Calculated properties

formula  case  method  remark  energy of the conduction valley at 0.21 of the way from Γ to Z relative to the band edge (undoped host) [eV]  change on doping in the energy of the conduction valley at 0.21 of the way from Γ to Z relative to the band edge [eV]  energy of the conduction valley at R relative to the band edge (undoped host) [eV]  change on doping in the energy of the conduction valley at R relative to the band edge [eV]
InAlP2 in space group P-4m2 doped to 6.8×10²⁰ cm⁻³ with Se on the P sublattice (3.12% of sites)  periodically doped ordered alloy, neutral impurities, r2SCAN cell parameters from before doping, excluding SOC  r2SCAN  not checked against measurements  0.133  -0.005  0.264  -0.026
1.4×10²¹ cm⁻³ Cd-doped InAlP2 (P-4m2 host, In-site dopant fraction 12.5%)  periodically doped ordered alloy, neutral impurities, r2SCAN cell parameters from before doping, excluding SOC  r2SCAN  not checked against measurements  0.133  0.004  0.264  0.015